Within GW (G₀W₀@PBE), TiCoBi in F-43m is found to have a calculated lowest direct bandgap of 1.914 eV. Measurements on unstrained AgAlS2 (chalcopyrite, I-42d) find a band gap of 3.13 eV. Within PBEsol, AgAlS2 in P3m1 (uniaxially strained by +1.5% along [0001]) is found to have a calculated lowest direct bandgap of 1.700 eV.